Simulation summary

1. bare Mo(110) surface, reaction Mo(NtBu)2(NMe2)2 → Mo(NtBu)(NMe2)2* + NtBu* (Mo(NtBu)2(NMe2)2 = bis(tert-butylimido)bis(dimethylamido)molybdenum) at a full inhibitor layer of trimethoxy(propyl)silane (bound by Si(nPr)(OMe)3 → SiC5H13O2* + CH2O* + ½ H2; 2.0 per nm²), less one molecule per cell,, 1.54 nm² cell: optB88-vdW//r2SCAN+rVV10 (remark: not checked against measurements; a structure isn't fully relaxed; the inhibitors move aside, over an unknown barrier; the top may be a constrained point on the way into the layer) transition-state energy referenced to the reactants at infinite separation 3.18 eV, TS energy on the inhibited surface relative to that on the uninhibited surface, each at its best site 7.40 eV
2. the gas-phase dissociative electron attachment e⁻ + WHF4 → WHF3⁻ + F: B2GP-PLYP-D3(BJ)//ωB97X-D3(BJ) (remark: not checked against measurements; a ground state's spin is unsure) thermodynamic threshold (T = 0 K) 3.48 eV
3. a free-standing (011) film of 8 cation layers cut from polar orthorhombic (Pca21) HfO2, polar axis c, at +1.5% biaxial strain, bare: r2SCAN+rVV10 (remark: not checked against measurements; it may have no barrier to the lower form; only metastable) ΔE_vac (P+ surface minus P− surface) -1.72 eV
4. gas-phase DEA reaction e⁻ + AlBr → Al⁻ + Br: CCSD(T)//ωB97X-D3(BJ) (remark: not checked against measurements) thermodynamic threshold (T = 0 K) 4.03 eV
5. isolated Rh adatom on Rh(111) with in-surface Pt at a concentration of 1/4 ML: DFT-PBEsol (remark: functionals disagree on its spin; the added element's arrangement is assumed) shortest adatom–Rh bond length at the saddle point of the hop with the lowest activation energy 2.37 angstrom, height above the topmost atom of the clean surface at the saddle point of the lowest-barrier hop 1.90 angstrom, q_Bader(TS), lowest-barrier hop 0.07 e, absolute Hirshfeld spin moment of the adatom at the saddle point of the easiest hop 0.00 μ_B
6. monoclinic ZrO2 in P21/c, Si on Zr's site, charge +1, spin 1/2, about C1 symmetry, nucleus: O with 1 Si at 1.62 Å and 2 Zr at 2.17 to 2.19 Å, 2.73 Å from the atom with the most spin: PBEsol on HSE06 geometries isotropic ¹⁷O HFCC -4.73 MHz, ¹⁷O anisotropic HFCC A_aniso (A∥ = A_iso + 2A_aniso) -3.62 MHz, ¹⁷O quadrupole coupling constant -2.47 MHz, net unpaired spin inside the atomic Voronoi polyhedron 0.021 electrons
7. InN (indium(III) nitride) in #186, (10-10) IDB*, with 10×10²⁰ free electrons per cm³: DFT-r2SCAN normal displacement across the fault (positive for expansion) 0.06 angstrom
8. amorphous indium zinc oxide with an atomic In:Zn ratio of 1:5, O atom (bonded to 1 In and 3 Zn; 3.54 Å from the defect) at an O vacancy holding one H (charge +1; as H on metal; the missing O was bonded to 4 Zn; nearest metals Zn at 2.0 Å, Zn at 2.1 Å, Zn at 2.2 Å, Zn at 2.6 Å and Zn at 3.6 Å): LAK on r2SCAN geometries (remark: such values missed their lab check; a learned potential made the glass; includes a lasting rearrangement of the glass) NQCC C_Q for ¹⁷O 3.41 MHz
9. h-boron nitride in #194, bismuth substitutional on boron, in the growth that favours it most, with chemical potentials relative to the elements of 0 eV for Bi and -1.77 eV for B: r2SCAN+rVV10 with HSE06 band edges (remark: not converged with the cell's size; an unsure finite-size correction; not checked against measurements) formation energy E_f of the defect with charge -3 for a Fermi level at the top of the valence band 21.39 eV
10. Ga-doped 3C-SiC (F-43m, 7.6×10²⁰ cm⁻³, 1.56% of C sites substituted), periodic array of neutral dopants, at the undoped r2SCAN lattice, no spin-orbit coupling: TASK on r2SCAN geometries (remark: not checked against measurements) atom-projected weight of Ga at the conduction band edge EC 1.6 %, exchange splitting of the conduction band minimum (minority minus majority spin) 0.008 eV
11. Ir in Fm-3m, interstitial He at the 1/2⟨110⟩ edge dislocation, Burgers vector 1/2⟨110⟩, line along ⟨112⟩, glide plane (111), one defect per 9.4 Å of line: r2SCAN on PBEsol geometries (remark: this method missed its lab check in other metals) binding energy to the dislocation (positive = attractive) 3.42 eV
12. reaction Ru(C6H6)(chd)* → Ru(cyclo[CCHCHCHCHCH])(chd)* + H* on Ru(0001) precovered with 2.5 CN per nm², 1.59 nm² cell, chd: 1,3-cyclohexadiene: rev-vdW-DF2 (remark: this method puts whole depositions too far uphill) ΔEr (each adsorbed species calculated separately) -2.83 eV
13. standard-density a-SiO2 network prepared by the bond-switch technique, reaction Si-O + H2O → Si-OH + H-O of one molecule with one Si-O bond, at one 1.64 Å bond picked for a low product, with the attacked Si bonded to 4 O, and the leaving O to 2 Si at an angle of 143° to the bond: PBE0-D3(BJ) on r2SCAN+rVV10 geometries (remark: not checked against measurements; the glass is a bond-switching model) reactant complex energy with respect to the isolated molecule and the empty glass -0.25 eV
14. gaseous GaMe3(C2H4), name: (ethylene)trimethylgallium: binary-encounter-Bethe (BEB) theory on Hartree-Fock orbitals with an ωB97M-V threshold (remark: not checked against measurements) peak electron-impact total ionization cross section (TICS) 17.6 Å², electron energy E_max at peak ionization cross section 73 eV
15. gaseous TaH4, name: tantalum tetrahydride: ωB97M-V//ωB97X-D3(BJ) (remark: not checked against measurements) IP_vert 7.94 eV, adiabatic ionization potential 7.90 eV, EA_v 1.14 eV, adiabatic electron affinity 1.28 eV, vertical detachment energy of the anion 1.43 eV
16. the gas-phase dissociation FeCpH(CO)⁺ (rearranged) → FeH(CO)⁺ + Cp: ωB97M-V//ωB97X-D3(BJ) (remark: not checked against measurements) dissociation energy at 0 K 3.88 eV
17. amorphous In-Ga oxide (In:Ga = 1:1), O atom (of those within 4 Å) whose 1s level changes most at an O vacancy holding two H (charge 0): LAK ΔSCF on r2SCAN geometries (remark: not checked against measurements; a learned potential made the glass; some sites include a lasting rearrangement of the glass) avg. ΔBE(O 1s) (4 sites, vs. mean O BE of the defect-free film) 0.01 eV, shift in O 1s core-electron binding energy (ΔCEBE) from the O average of the film without defects, minimum of 4 sites -0.37 eV, O 1s core-level binding energy shift relative to the O average in the defect-free film (maximum over 4 sites) 0.40 eV, O 1s ΔBE spread (1σ over 4 sites) 0.42 eV
18. InGaZnO4 in P2/m, interstitial H next to interstitial O, Ga and Zn ordered in rows, charge 0, spin 1/2, about C1 symmetry, nucleus: O with 1 Ga at 1.84 Å and 2 Zn at 1.95 to 2.02 Å, 2.33 Å from the atom with the most spin: DFT-HSE06 (remark: this charge is never the stable one) p contribution to the site's PAW-sphere spin magnetisation 0.166 electrons
19. parallel-aligned InSe homobilayer with AbbA-BccB stacking order, under a vertical pressure of 1 GPa, sites lettered from the bottom, anions in capitals: rev-vdW-DF2 (remark: not checked against measurements) VBM relative to the vacuum level above -5.781 eV, conduction band edge Ec relative to the vacuum level on the upper side -4.894 eV
20. adsorbed Ru(C2H5)Cl(CO)3 + adsorbed H → adsorbed RuCl(CO)3 + adsorbed C2H6 on Al-terminated RuAl(100): rev-vdW-DF2 (remark: this method missed its lab check; a much lower path may exist) ΔE‡ from the separately adsorbed reactants 1.64 eV
21. the aqueous cleavage of the Si-Si bond of SiH(SiH3)2-SiH3 (a cluster model of silicon) by HO2⁻ (keeping its O-O bond), 3 further explicit waters, etchant at 1 mol/L, associative path: ωB97M-V/C-PCM//B3LYP-D4 (remark: this method missed its lab check) maximum Gibbs energy rise from the reactants or any minimum to a later transition state at 25 °C 78.8 kJ/mol, log10 of the pseudo-first-order Eyring rate constant per bond in s⁻¹ at 25 °C and 1 mol/L etchant -1.0
22. gas-phase electron-impact dissociative ionization CoS + e⁻ → Co⁺ + S + 2e⁻: r2SCAN-D4//ωB97X-D3(BJ) (remark: not checked against measurements) thermodynamic threshold (T = 0 K) 11.93 eV
23. bare C54-phase TiSi2(001), full inhibitor layer of butylphosphonic acid (bound by BuPO3H2 → PC4H10O3* + H*), 1.57 nm² cell, 3.8 molecules per nm²: optB88-vdW//r2SCAN+rVV10 (remark: r2SCAN+rVV10 missed its lab check on layers' densities and losses; sensitive to the site; the slab has a lower form) mean reaction energy, ΔE_rxn, per molecule -3.17 eV, reaction energy for re-adsorption of the most weakly bound molecule -2.54 eV
24. N_2O≡Si dangling bond near the Si(001)/Si2N2O interface, 3.5 Å into the amorphous Si2N2O from interface 1, total charge 0, reaction: Si• + HCl → Si-Cl + H: LC-ωPBE (remark: one path at one site in one model; an end point may not be fully relaxed; more than one step, with one saddle converged; not checked against measurements) energy at the top of the minimum-energy path relative to the unreacted neutral dangling bond and isolated HCl 1.46 eV